Simulation summary

We ran HSE06 ΔSCF on r2SCAN+rVV10 geometries on a surface Ge atom (bonded to 3 Ge, and to O of the adsorbate; 0.6 Å below the adsorbate-free surface's top heavy atom) beside intact adsorbed SiMe3(OMe) on bare Ge(100) in the p(2×2) buckled-dimer reconstruction (coverage 0.78 × 10¹⁴ cm⁻²) (remark: its lab check passed, but had no case like this; a 3p hole stands in for the 3d one) and found that its Ge 3d5/2 binding energy (referenced to the vacuum level of the adsorbate-free surface, calibrated to one measured line) is 34.40 eV and its ΔBE(Ge 3d5/2) vs. the substrate peak is 0.58 eV.